Simulation summary

| Compound | Symmetry | Functional | Elastic constant C$_{11}$ [GPa] | Elastic constant C$_{12}$ [GPa] | Elastic constant C$_{13}$ [GPa] | Elastic constant C$_{22}$ [GPa] | Elastic constant C$_{23}$ [GPa] | Elastic constant C$_{33}$ [GPa] |
|---|---|---|---|---|---|---|---|---|
| C$_{8}$H$_{4}$O$_{4}$Sn | C2, #5 | r2SCAN+rVV10 and r2SCAN | 61.3 | 10.6 | 12.0 | 20.1 | 12.4 | 18.5 |